Relaxed structures from a DFT study of interstitial O near the interface of amorphous HfO2 on amorphous InGaZnO4

They can include metastable forms and reference structures, such as a clean host or a free molecule. Learned potentials proposed many of the starting structures, and made any amorphous part.

A periodic cell (Ga20Hf40In20O161Zn20, charge -1, net moment 1 μB), relaxed in r2SCAN:
261
Lattice="11 0 0 0 11 0 0 0 26.3517" pbc="T T T"
O 7.981 1.061 0.092
O 6.101 8.458 0.129
In 1.756 9.323 0.27
O 4.419 5.8 0.48
O 5.19 0.18 0.585
Ga 0.873 4.348 0.736
O 3.478 8.3 0.729
In 9.631 2.144 0.934
O 10.42 5.619 0.941
Zn 5.244 2.11 1.074
O 0.227 7.98 1.141
O 7.215 5.435 1.637
Zn 6.998 7.492 1.583
O 7.682 9.8 1.552
In 4.877 9.598 1.867
In 9.732 9.561 1.873
O 0.767 10.307 1.885
In 1.908 1.055 1.961
O 0.733 2.843 2.003
O 1.868 5.375 2.005
Zn 7.294 0.634 2.051
Ga 9.005 5.525 2.249
O 3.66 2.184 2.269
In 3.644 6.647 2.263
O 8.792 7.463 2.341
O 6.635 2.446 2.438
Ga 0.653 6.767 2.485
O 9.279 0.871 2.677
O 9.227 3.683 2.665
O 5.4 7.768 2.802
Zn 2.958 3.815 2.925
Zn 6.2 4.269 2.852
O 3.219 10.45 2.895
O 1.975 7.835 3.159
O 5.872 10.882 3.413
O 4.528 4.917 3.479
Ga 1.607 9.629 3.601
O 10.468 5.946 3.675
Zn 4.254 0.95 3.756
In 0.099 3.862 3.814
Zn 8.132 2.487 3.886
O 10.347 9.309 3.947
O 1.216 0.666 4.114
O 7.654 6.001 4.539
In 9.122 7.623 4.526
In 10.178 0.405 4.601
O 1.99 4.04 4.604
In 5.8 7.219 4.775
O 3.679 6.861 4.948
Ga 6.841 10.408 4.871
O 7.299 8.681 5.021
O 6.769 3.281 5.096
O 8.155 0.714 5.249
O 10.164 2.673 5.21
O 3.718 1.768 5.412
O 2.039 9.467 5.456
In 3.647 4.846 5.566
Ga 7.245 4.838 5.91
In 1.993 0.678 6.104
Zn 5.396 2.21 6.093
Ga 2.982 8.043 6.127
O 5.941 0.126 6.335
O 5.621 5.64 6.332
O 9.898 7.555 6.477
O 10.937 10.781 6.491
O 4.729 8.525 6.719
Zn 0.371 8.835 6.766
Ga 10.577 3.101 6.958
Ga 7.685 1.025 7.098
O 0.035 4.812 7.425
O 8.301 4.931 7.419
O 1.798 7.46 7.387
Ga 4.833 10.196 7.487
O 0.951 1.974 7.603
O 3.245 4.53 7.575
Ga 9.719 6.141 7.589
O 6.404 2.28 7.741
Zn 5.516 7.013 7.725
O 3.097 10.776 7.718
O 9.133 2.212 7.769
O 8.404 10.62 8.049
Zn 1.703 5.647 8.089
In 10.346 0.423 8.416
O 7.157 7.319 8.668
O 0.541 9.575 8.808
In 7.736 3.499 8.953
O 5.693 10.476 9.064
Zn 1.94 2.345 9.18
O 4.45 6.489 9.237
Ga 4.144 4.577 9.267
O 10.195 6.728 9.317
In 7.494 9.242 9.267
Ga 2.312 10.051 9.262
Zn 5.422 1.457 9.478
O 3.852 2.734 9.578
O 6.028 4.513 10.021
Ga 10.822 8.392 10.05
O 3.584 8.958 9.99
O 2.348 5.447 10.092
O 2.063 0.528 10.277
O 7.115 1.992 10.309
O 10.054 0.954 10.366
In 6.257 6.638 10.528
Ga 3.091 7.192 10.528
O 8.992 4 10.569
O 9.198 9.075 10.589
Ga 9.554 5.734 10.752
O 1.242 2.855 10.932
O 1.332 7.96 11.011
O 6.389 8.784 11.064
Ga 4.86 9.904 11.092
O 4.933 0.738 11.313
In 8.318 0.702 11.378
Zn 0.585 0.612 11.565
In 3.264 1.905 11.61
Ga 1.62 4.506 11.634
O 8.106 6.486 11.579
Zn 6.679 3.322 11.75
O 10.924 5.309 11.883
O 4.485 6.786 11.857
O 3.368 3.971 12.19
In 9.863 3.263 12.432
O 0.153 9.914 12.492
In 8.532 8.49 12.556
O 4.18 9.481 12.776
O 7.888 2.191 12.899
Ga 4.365 5.287 12.88
Ga 0.993 8.32 12.909
O 7.8 10.484 12.921
O 10.658 1.501 13.101
O 6.08 4.542 13.159
O 2.436 1.068 13.314
O 1.958 6.689 13.299
O 10.304 7.527 13.386
Zn 5.497 8.336 13.456
O 0.945 3.909 13.579
Zn 7.623 5.797 13.573
O 7.17 7.615 13.838
O 9.166 4.647 13.902
Zn 10.308 10.691 13.978
Hf 0.123 5.764 14.103
Zn 3.153 10.396 14.091
Hf 7.271 0.893 14.536
Hf 1.242 2.142 14.563
O 1.804 8.899 14.626
O 4.142 5.513 14.706
O 5.491 2.185 14.84
Hf 2.958 7.237 15.17
O 4.76 8.196 15.279
O 8.859 10.792 15.258
Hf 5.422 4.12 15.39
O 0.554 0.336 15.509
O 1.526 5.889 15.643
O 10.558 2.735 15.657
O 5.993 10.779 15.687
O 8.076 2.192 15.851
O 2.665 2.581 15.873
O 10.107 5.793 15.904
Hf 9.012 4.083 16.019
O 7.065 5.058 15.964
O 3.211 10.76 16.014
Hf 4.512 1.208 16.445
Hf 9.812 1.054 16.533
Hf 5.945 8.932 16.741
Hf 1.394 9.768 16.756
O 7.706 8.047 16.853
O 2.625 8.026 17.029
O 4.623 3.63 17.102
O 10.907 8.175 17.096
Hf 0.512 6.231 17.396
Hf 2.345 3.49 17.748
O 0.377 4.079 17.69
O 5.336 7.249 17.808
O 10.571 10.553 17.76
O 8.738 4.615 17.9
O 5.845 1.366 17.997
Hf 7.103 6.076 17.961
O 2.308 5.612 18.107
Hf 9.196 8.761 18.089
O 3.476 1.65 18.214
O 9.56 1.919 18.32
O 5.187 9.738 18.485
O 2.261 10.079 18.481
O 8.075 10.423 18.461
O 1.398 1.861 18.675
Hf 3.649 8.24 18.906
O 6.233 4.769 19.051
O 8.396 7.124 19.147
Hf 5.167 3.064 19.163
Hf 10.107 3.714 19.292
O 10.84 5.936 19.385
O 3.241 3.915 19.551
Hf 6.46 0.196 19.706
Hf 9.876 0.32 19.668
O 1.768 7.685 19.719
Hf 2.742 0.59 19.82
O 10.135 9.05 19.918
O 6.998 2.236 20.08
Hf 1.911 5.576 20.147
O 4.108 6.75 20.267
O 4.685 1.189 20.437
O 8.814 4.612 20.597
O 3.316 9.67 20.621
O 0.76 0.088 20.674
O 10.005 2.08 20.706
O 0.704 3.964 20.702
O 8.264 0.069 20.874
Hf 9.435 6.537 20.928
Hf 0.925 8.984 21.006
O 5.174 3.717 21.163
O 6.093 9.864 21.445
O 2.502 1.945 21.463
Hf 7.327 3.526 21.571
O 0.196 7.139 21.816
O 8.093 7.809 21.819
Hf 0.603 2.224 21.859
Hf 4.657 5.682 21.886
O 2.529 5.772 22.087
O 6.663 5.397 22.204
Hf 4.282 2.274 22.429
Hf 4.299 9.326 22.382
Hf 8.041 9.732 22.357
O 2.221 8.652 22.633
O 10.153 9.578 22.585
O 9.12 5.735 22.911
O 4.178 0.233 22.953
O 6.28 2.326 22.996
O 5.069 7.44 22.999
O 8.741 2.965 23.077
O 4.141 4.221 23.325
Hf 1.565 6.927 23.421
O 0.766 0.78 23.5
O 0.494 3.348 23.541
Hf 7.398 6.76 23.55
O 8.623 0.139 24.005
O 7.311 8.782 24.091
Hf 9.774 4.35 24.24
O 3.353 2.079 24.417
Hf 10.524 10.397 24.359
Hf 7.547 1.913 24.499
O 0.178 5.98 24.646
O 4.025 9.302 24.612
O 6.213 0.309 24.685
O 3.021 6.36 24.721
O 5.944 5.925 24.852
O 0.679 8.628 24.904
Hf 4.216 0.267 25.025
Hf 1.27 2.041 25.047
Hf 4.002 4.388 25.297
O 8.521 6.392 25.307
Hf 4.619 7.443 25.37
O 8.295 3.593 25.494
Hf 7.381 10.011 25.804
O 10.859 0.8 25.941
O 5.561 3.22 25.899
O 10.775 3.346 25.929
Hf 10.218 7.247 25.863
O 9.372 9.251 25.9
O 2.293 3.68 26.092
O 2.428 0.377 26.203
Zn 6.921 4.814 26.164

A periodic cell (Ga20Hf40In20O161Zn20, charge +2), relaxed in HSE06:
261
Lattice="11 0 0 0 11 0 0 0 26.3517" pbc="T T T"
O 7.885 1.028 0.055
O 6.078 8.363 0.079
In 1.71 9.273 0.299
O 4.335 5.698 0.402
O 5.157 0.066 0.51
Ga 0.852 4.317 0.736
O 3.441 8.246 0.694
In 9.521 2.134 0.929
O 10.353 5.563 0.87
Zn 5.226 2.029 1.039
O 0.203 7.928 1.136
O 7.636 9.762 1.516
Zn 6.974 7.465 1.603
O 7.171 5.393 1.687
In 4.84 9.548 1.866
In 9.686 9.536 1.893
O 0.727 10.268 1.872
In 1.861 1.014 1.96
O 0.764 2.83 2.001
O 1.834 5.359 1.978
Zn 7.267 0.574 2.085
O 3.634 2.122 2.212
Ga 8.986 5.483 2.231
In 3.634 6.565 2.234
O 8.787 7.43 2.287
O 6.626 2.4 2.369
Ga 0.653 6.75 2.496
O 9.227 3.636 2.644
O 9.258 0.826 2.652
O 5.354 7.722 2.773
O 3.191 10.416 2.838
Zn 2.939 3.744 2.921
Zn 6.205 4.191 2.964
O 1.985 7.812 3.126
O 5.846 10.828 3.408
O 4.487 4.873 3.454
O 10.447 5.903 3.629
Ga 1.617 9.594 3.597
Zn 4.223 0.907 3.726
In 0.096 3.832 3.805
Zn 8.156 2.434 3.881
O 10.298 9.27 3.936
O 1.211 0.592 4.106
O 7.651 5.984 4.524
In 9.107 7.582 4.523
In 10.185 0.351 4.609
O 1.982 4.017 4.592
In 5.788 7.192 4.758
O 3.683 6.841 4.938
Ga 6.835 10.373 4.864
O 6.752 3.291 5.013
O 7.284 8.644 4.969
O 8.164 0.674 5.233
O 10.194 2.623 5.195
O 3.731 1.689 5.401
O 2.054 9.421 5.441
In 3.622 4.848 5.55
Ga 7.248 4.819 5.894
In 2.014 0.606 6.102
Zn 5.416 2.157 6.072
Ga 3.002 8.014 6.135
O 5.974 0.081 6.339
O 5.629 5.621 6.304
O 9.914 7.487 6.459
O 10.956 10.727 6.494
O 4.752 8.474 6.716
Zn 0.384 8.775 6.767
Ga 10.63 3.033 6.945
Ga 7.726 0.973 7.096
O 0.062 4.746 7.428
O 8.32 4.891 7.392
O 1.819 7.409 7.379
Ga 4.87 10.14 7.481
O 0.993 1.907 7.604
O 3.29 4.5 7.562
Ga 9.76 6.077 7.578
O 6.463 2.253 7.694
Zn 5.542 6.966 7.731
O 3.131 10.705 7.706
O 9.184 2.16 7.765
Zn 1.735 5.593 8.083
O 8.443 10.587 8.071
In 10.386 0.367 8.421
O 7.169 7.289 8.7
O 0.596 9.524 8.831
In 7.794 3.46 8.913
O 5.736 10.407 9.052
Zn 2.014 2.257 9.173
Ga 4.194 4.535 9.249
O 4.492 6.435 9.257
O 10.231 6.657 9.323
In 7.546 9.197 9.268
Ga 2.368 10.002 9.262
Zn 5.484 1.39 9.456
O 3.921 2.694 9.569
O 6.095 4.487 10.003
Ga 10.889 8.314 10.047
O 3.619 8.908 10.026
O 2.386 5.392 10.109
O 2.154 0.476 10.283
O 7.169 1.957 10.26
O 10.107 0.896 10.376
In 6.305 6.605 10.543
Ga 3.14 7.136 10.53
O 8.979 3.967 10.615
O 9.272 9.013 10.589
Ga 9.596 5.692 10.773
O 1.334 2.757 10.96
O 1.372 7.883 11.062
O 6.48 8.774 11.098
Ga 4.909 9.844 11.108
O 5.021 0.672 11.309
In 8.345 0.703 11.338
Zn 0.645 0.615 11.551
In 3.377 1.858 11.582
Ga 1.676 4.418 11.62
O 8.152 6.437 11.617
Zn 6.79 3.38 11.663
O 10.968 5.225 11.911
O 4.529 6.745 11.865
O 3.437 3.926 12.205
In 9.858 3.269 12.481
In 8.556 8.454 12.509
O 0.324 9.962 12.584
O 4.251 9.427 12.807
O 7.937 2.199 12.859
Ga 4.433 5.248 12.877
Ga 1.049 8.322 12.937
O 8.078 10.522 12.972
O 6.183 4.555 13.139
O 10.719 1.551 13.177
O 2.6 1.043 13.322
O 10.373 7.507 13.355
O 2.002 6.717 13.456
Zn 5.546 8.303 13.525
O 1.07 3.921 13.614
Zn 7.75 5.826 13.684
O 7.24 7.65 13.856
Zn 10.243 10.7 13.93
O 9.323 4.635 14.015
Hf 0.208 5.764 14.122
Zn 3.256 10.357 14.122
Hf 1.352 2.109 14.45
Hf 7.391 0.957 14.541
O 4.271 5.513 14.723
O 5.612 2.188 14.821
O 1.88 8.867 14.764
Hf 5.676 4.165 15.273
Hf 3.014 7.159 15.272
O 4.744 8.236 15.377
O 8.922 10.861 15.362
O 0.625 0.322 15.521
O 8.334 2.353 15.703
O 6.074 10.838 15.694
O 2.763 2.593 15.847
O 7.245 5.253 15.831
O 1.641 5.714 15.806
O 10.968 2.773 15.91
O 10.18 6.011 15.926
O 3.331 10.798 16.047
Hf 9.24 4.21 16.172
Hf 4.532 1.339 16.413
Hf 9.924 1.124 16.547
Hf 1.387 9.772 16.682
Hf 5.879 9.08 16.792
O 7.631 8.118 16.854
O 5.115 3.612 17.05
O 10.889 8.284 17.111
O 2.496 7.869 17.174
Hf 0.609 6.401 17.421
Hf 1.777 3.339 17.504
O 10.918 4.329 17.625
Hf 7.083 6.296 17.798
O 10.498 10.629 17.817
O 8.398 4.611 17.946
O 5.326 7.318 17.881
O 5.846 1.249 18.017
Hf 9.164 8.846 18.109
O 9.328 1.969 18.301
O 3.422 2.127 18.262
O 2.286 10.257 18.379
O 2.091 5.156 18.528
O 5.147 9.803 18.602
O 7.969 10.415 18.562
O 0.995 2.054 18.761
Hf 5.285 2.906 18.978
O 8.274 7.227 19.119
Hf 3.529 8.533 19.065
Hf 9.884 3.732 19.289
O 6.076 4.973 19.251
O 10.62 6.131 19.32
Hf 9.719 0.426 19.668
Hf 2.533 0.85 19.698
O 4.82 5.431 19.718
O 1.678 7.795 19.746
Hf 6.376 0.135 19.804
O 10.038 9.111 19.944
O 6.869 2.409 20.169
O 4.183 4.296 20.329
O 4.574 1.356 20.414
Hf 1.383 5.781 20.358
O 8.64 4.721 20.497
O 3.013 9.965 20.648
O 0.585 0.227 20.662
O 9.737 2.189 20.783
O 0.419 4.064 20.755
O 4.22 7.676 20.78
O 8.156 0.116 20.937
Hf 9.263 6.602 20.901
Hf 0.793 9.151 21.078
O 2.36 2.146 21.379
O 6.002 9.925 21.495
Hf 7.523 3.534 21.727
O 0.121 7.038 21.755
O 7.947 7.782 21.842
Hf 0.431 2.258 21.88
Hf 4.53 5.902 21.941
O 2.456 5.925 22.035
O 6.432 5.234 22.114
Hf 4.159 9.242 22.299
Hf 4.141 2.161 22.438
Hf 7.963 9.73 22.408
O 2.078 8.69 22.63
O 10.115 9.542 22.578
O 8.886 5.542 22.841
O 4.013 0.205 22.915
O 6.149 2.423 22.876
O 4.079 4.187 23.128
O 5.105 7.436 23.165
O 8.67 2.873 23.261
O 0.641 0.804 23.463
Hf 1.454 6.987 23.495
O 0.377 3.364 23.552
Hf 7.271 6.692 23.561
O 8.523 0.072 24.022
O 7.324 8.708 24.108
O 3.29 2.072 24.375
Hf 9.662 4.374 24.375
Hf 10.418 10.402 24.401
O 6.109 0.276 24.599
Hf 7.306 1.958 24.595
O 0.045 6.003 24.603
O 2.972 6.311 24.613
O 3.942 9.238 24.551
O 5.856 5.772 24.824
O 0.615 8.591 24.919
Hf 4.114 0.179 24.997
Hf 1.179 2.034 25.034
Hf 3.966 4.311 25.157
O 8.47 6.308 25.241
Hf 4.565 7.387 25.391
O 8.206 3.571 25.612
O 5.53 3.06 25.749
Hf 7.3 9.989 25.79
O 10.782 0.78 25.92
Hf 10.123 7.242 25.902
O 9.316 9.227 25.911
O 10.714 3.299 25.952
O 2.226 3.696 25.988
O 2.352 0.34 26.16
Zn 6.805 4.783 26.248

A periodic cell (Ga20Hf40In20O161Zn20, charge +2), relaxed in HSE06:
261
Lattice="11 0 0 0 11 0 0 0 26.3517" pbc="T T T"
O 7.912 1.077 0.004
O 6.131 8.406 0.038
In 1.724 9.348 0.278
O 4.286 5.77 0.396
O 5.201 0.095 0.5
Ga 0.874 4.37 0.729
O 3.452 8.313 0.708
In 9.52 2.192 0.903
O 10.406 5.647 0.913
Zn 5.259 2.073 1.022
O 0.21 8.012 1.127
O 7.655 9.813 1.51
Zn 6.999 7.509 1.583
O 7.194 5.431 1.665
In 4.848 9.604 1.882
In 9.706 9.596 1.888
O 0.746 10.328 1.868
In 1.883 1.064 1.983
O 0.804 2.883 2.001
O 1.854 5.403 1.98
Zn 7.291 0.618 2.084
O 3.673 2.156 2.212
Ga 9.001 5.532 2.239
O 6.673 2.447 2.335
In 3.631 6.621 2.263
O 8.8 7.478 2.299
Ga 0.64 6.783 2.463
O 9.277 0.876 2.643
O 9.252 3.682 2.63
O 5.377 7.766 2.756
Zn 2.953 3.787 2.892
Zn 6.225 4.227 2.933
O 3.202 10.456 2.858
O 1.969 7.847 3.119
O 4.512 4.902 3.434
O 5.864 10.877 3.403
O 10.46 5.945 3.641
Ga 1.611 9.626 3.594
Zn 4.235 0.948 3.74
In 0.115 3.873 3.806
Zn 8.187 2.476 3.877
O 10.319 9.31 3.932
O 1.22 0.627 4.12
O 7.668 6.001 4.518
In 9.128 7.613 4.524
In 10.196 0.384 4.616
O 2.007 4.038 4.578
In 5.809 7.212 4.742
O 3.697 6.859 4.898
Ga 6.851 10.396 4.853
O 6.766 3.299 5.01
O 7.299 8.667 4.957
O 8.179 0.689 5.235
O 10.192 2.655 5.185
O 3.737 1.705 5.421
O 2.059 9.44 5.437
In 3.647 4.861 5.532
Ga 7.258 4.831 5.885
In 2.022 0.613 6.114
Zn 5.428 2.172 6.077
Ga 3.009 8.023 6.105
O 5.98 0.09 6.328
O 5.636 5.637 6.282
O 9.912 7.5 6.471
O 10.96 10.737 6.503
O 4.758 8.476 6.694
Zn 0.393 8.783 6.769
Ga 10.621 3.038 6.945
Ga 7.73 0.972 7.098
O 0.065 4.752 7.41
O 8.318 4.886 7.392
O 1.832 7.404 7.351
O 3.308 4.492 7.543
Ga 4.879 10.141 7.464
O 0.987 1.913 7.605
Ga 9.756 6.076 7.576
O 6.466 2.247 7.701
Zn 5.534 6.965 7.724
O 3.138 10.693 7.716
O 9.186 2.159 7.774
Zn 1.748 5.584 8.05
O 8.447 10.585 8.071
In 10.386 0.365 8.436
O 7.16 7.272 8.698
O 0.602 9.51 8.829
In 7.774 3.454 8.92
O 5.743 10.396 9.034
Zn 2.002 2.245 9.175
Ga 4.188 4.521 9.245
O 4.478 6.429 9.238
O 10.225 6.631 9.328
In 7.54 9.183 9.25
Ga 2.38 9.981 9.271
Zn 5.468 1.355 9.464
O 3.913 2.67 9.565
O 6.079 4.476 10.011
Ga 10.884 8.293 10.032
O 2.387 5.356 10.09
O 3.615 8.895 10.08
O 2.124 0.454 10.282
O 7.135 1.956 10.279
O 10.071 0.884 10.398
In 6.288 6.596 10.547
Ga 3.137 7.101 10.535
O 8.971 3.942 10.616
O 9.268 8.99 10.572
Ga 9.597 5.665 10.783
O 1.32 2.728 10.966
O 1.36 7.852 11.051
O 6.496 8.757 11.09
Ga 4.916 9.787 11.174
O 4.998 0.622 11.326
In 8.292 0.676 11.344
Zn 0.617 0.563 11.555
In 3.357 1.828 11.569
Ga 1.686 4.392 11.605
O 8.141 6.398 11.618
Zn 6.755 3.371 11.688
O 4.513 6.686 11.84
O 10.976 5.171 11.907
O 3.435 3.888 12.208
In 9.837 3.224 12.458
In 8.546 8.416 12.479
O 0.273 9.915 12.583
O 7.877 2.154 12.888
Ga 4.428 5.217 12.892
Ga 1.013 8.266 12.924
O 4.316 9.38 12.892
O 8.05 10.489 12.975
O 10.682 1.519 13.199
O 6.164 4.515 13.195
O 2.547 0.984 13.289
O 10.361 7.436 13.346
O 2.012 6.661 13.417
O 1.083 3.865 13.63
Zn 7.748 5.793 13.708
Zn 5.62 8.384 13.764
O 7.29 7.634 13.878
Zn 10.168 10.658 13.913
O 9.342 4.58 13.999
Hf 0.234 5.703 14.112
Zn 3.162 10.294 14.075
Hf 1.327 2.056 14.436
Hf 7.341 0.928 14.566
O 4.255 5.488 14.736
O 1.833 8.815 14.71
O 5.578 2.198 15.054
Hf 3.02 7.156 15.249
Hf 5.652 4.182 15.371
O 8.849 10.834 15.355
O 0.558 0.288 15.535
O 4.777 8.156 15.532
O 8.339 2.316 15.701
O 6.003 10.741 15.678
O 2.805 2.479 15.818
O 7.324 5.166 15.76
O 1.657 5.726 15.787
O 10.215 5.905 15.935
O 10.997 2.763 15.984
O 3.198 10.675 16.012
Hf 9.189 4.19 16.151
Hf 4.478 1.096 16.451
Hf 9.876 1.097 16.538
Hf 1.337 9.71 16.675
O 7.588 7.757 16.888
Hf 5.997 9.039 16.975
O 2.408 7.871 17.133
O 10.782 8.243 17.073
O 5.407 4.268 17.339
Hf 0.605 6.43 17.382
Hf 1.737 3.065 17.483
O 0.154 4.337 17.81
O 10.269 10.547 17.795
O 5.92 1.392 17.934
Hf 6.917 6.101 17.934
O 8.442 4.588 17.974
O 5.272 7.391 18.116
Hf 9.049 8.674 18.149
O 3.49 2.021 18.189
O 9.359 1.96 18.307
O 7.505 9.997 18.273
O 2.154 10.192 18.399
O 2.429 5.757 18.522
O 4.902 9.981 18.486
O 0.981 1.736 18.674
O 2.562 4.387 18.949
Hf 5.292 2.993 18.98
Hf 3.557 8.447 19.065
O 8.161 7.095 19.215
Hf 9.9 3.733 19.329
O 10.64 6.201 19.326
Hf 9.973 0.422 19.644
Hf 6.381 0.182 19.686
Hf 2.628 0.733 19.701
O 6.196 4.819 19.805
O 1.706 7.838 19.792
O 10.045 9.062 19.92
O 6.868 2.341 20.124
Hf 1.412 5.79 20.346
O 4.591 1.376 20.384
O 4.878 4.621 20.39
O 8.242 0.014 20.614
O 8.732 4.713 20.612
O 3.121 9.933 20.632
O 0.709 0.178 20.725
O 9.871 2.135 20.756
O 0.423 4.076 20.77
O 4.282 7.614 20.807
Hf 9.282 6.646 20.951
Hf 0.821 9.115 21.098
O 2.398 2.169 21.301
O 6.04 10.027 21.44
Hf 7.32 3.662 21.623
O 0.183 7.066 21.765
O 7.958 7.879 21.828
Hf 0.5 2.293 21.887
O 2.471 5.9 22.011
Hf 4.551 5.977 22.089
O 6.498 5.388 22.305
Hf 4.223 9.28 22.299
Hf 7.998 9.82 22.308
Hf 4.136 2.172 22.421
O 10.136 9.602 22.548
O 2.145 8.695 22.627
O 6.132 2.429 22.831
O 4.023 0.225 22.909
O 9.011 5.8 22.909
O 8.594 3.088 23.123
O 4.104 4.187 23.116
O 5.194 7.577 23.212
O 0.694 0.851 23.474
Hf 1.484 7.004 23.483
O 0.38 3.402 23.552
Hf 7.329 6.831 23.616
O 8.577 0.254 23.888
O 7.418 8.868 24.068
Hf 9.689 4.431 24.309
O 3.294 2.099 24.359
Hf 10.417 10.474 24.372
Hf 7.359 2.005 24.501
O 3.08 6.337 24.493
O 6.13 0.341 24.579
O 0.109 6.039 24.648
O 3.935 9.298 24.583
O 5.877 5.856 24.86
O 0.638 8.642 24.893
Hf 4.136 0.231 24.999
Hf 1.202 2.08 25.054
Hf 4.002 4.362 25.163
O 8.479 6.384 25.318
Hf 4.579 7.45 25.426
O 8.254 3.595 25.552
O 5.55 3.125 25.746
Hf 7.308 10.065 25.788
O 10.793 0.835 25.908
Hf 10.157 7.309 25.895
O 9.338 9.318 25.883
O 10.732 3.371 25.951
O 2.256 3.75 25.979
O 2.377 0.411 26.176
Zn 6.879 4.828 26.211
